Calculated properties

Compound  Symmetry  Case  Functional  Remark  Result
TiTa intermetallic  P4/mmm  -  AM05  -  near-Fermi-level density of states (DOS, window half-width ≈ 0.2 eV) 1.554 states/eV per atom
AgAuBi2  Immm  -  SCAN  -  near-Fermi-level density of states (DOS, window half-width ≈ 0.2 eV) 0.435 states/eV per atom; mean carrier speed at the Fermi energy 7.848 10⁵ m/s
FeCdPBr  -  freestanding sheet  LDA (VWN)  not the ground state  near-Fermi-level density of states (DOS, window half-width ≈ 0.2 eV) 0.586 states/eV per atom; DOS spin polarization near EF -60.07 %; maximum site-projected spin moment 2.558 Bohr magnetons
TaW4Ru3  P4/mmm  -  r²SCAN  -  near-Fermi-level density of states (DOS, window half-width ≈ 0.2 eV) 0.863 states/eV per atom
W2Co2CuAl3 intermetallic  Pmmm  -  vdW-DF-cx  -  near-Fermi-level density of states (DOS, window half-width ≈ 0.2 eV) 0.775 states/eV per atom
GaInNAs  P3m1  +0.5% biaxial strain in the (11-20) plane  PBEsol  -  near-Fermi-level density of states (DOS, window half-width ≈ 0.2 eV) 0.111 states/eV per atom; strain-induced change in total energy 0.306 meV/atom; average in-plane normal stress (+ tensile, − compressive) 0.759 GPa
Ni2Pt2GeSi3  Pm  +1.5% uniaxial strain along [100], other dimensions held  WC  -  near-Fermi-level density of states (DOS, window half-width ≈ 0.2 eV) 0.265 states/eV per atom
Zr2CSe MAX phase  P63/mmc  -  TPSS  -  near-Fermi-level density of states (DOS, window half-width ≈ 0.2 eV) 0.199 states/eV per atom
TaS2  -  sheet  LDA  -  near-Fermi-level density of states (DOS, window half-width ≈ 0.2 eV) 0.733 states/eV per atom
ZrNbO4  R-3m  -0.75% uniaxial strain along [11-20]  PBEsol  -  near-Fermi-level density of states (DOS, window half-width ≈ 0.2 eV) 0.919 states/eV per atom; strain-induced change in total energy 0.407 meV/atom; uniaxial stress (tension positive) -1.190 GPa
WMoCo6  P-6m2  +2% uniaxial strain along [0001]  PBE  -  near-Fermi-level density of states (DOS, window half-width ≈ 0.2 eV) 0.757 states/eV per atom; DOS spin polarization near EF -7.03 %; maximum site-projected spin moment 0.404 Bohr magnetons; strain-induced change in total energy 6.078 meV/atom; uniaxial stress (tension positive) 8.343 GPa
Hf5C2N3  I4/mmm  -  revTPSS  -  near-Fermi-level density of states (DOS, window half-width ≈ 0.2 eV) 0.229 states/eV per atom